First-principles data

ordered PbS₀.₇₅Te₀.₂₅ (C2/m), +0.75% [100] uniaxial strain by CHGNet 0.3.0 (machine-learned potential) → volume 29.3 Å³/atom
TaNbN2 (P-3m1), +1.5% biaxial strain in the (11-20) plane, other dimensions held by optB88-vdW → density of states within about 0.2 eV of the Fermi level 0.275 states/eV per atom, energy relative to the unstrained cell 11.22 meV/atom, mean in-plane stress, positive in tension 10.63 GPa